Task: estimate the r2SCAN+rVV10 result for La4GeBiSe2 (space group P2/m).
Answer: nearest-neighbour La–Ge distance 3.08 Å, nearest-neighbour La–Se distance 3.09 Å and nearest-neighbour La–Bi distance 3.20 Å